Computed values

formula & space group & system & functional & result \\
\hline
KAsSn2O6 & Amm2, No. 38 & at 6 GPa & WC & mean electron mass 0.40 electron masses \\
Mg4MnSe4Te & I-4, No. 82 & - & PBEsol & energy of formation -0.93 eV per atom \\
ordered In0.5Ga0.5F3 & R-3, No. 148 & - & SevenNet-l3i5 (machine-learned potential) & energy of formation -2.62 eV per atom \\
HfZrPt2AlBi & I-4, No. 82 & uniaxially strained by +1% along [001] & r2SCAN & hole mass (harmonic mean over directions) 0.542 m_e; energy relative to the unstrained cell 0.952 meV/atom; uniaxial stress, positive in tension 1.433 GPa \\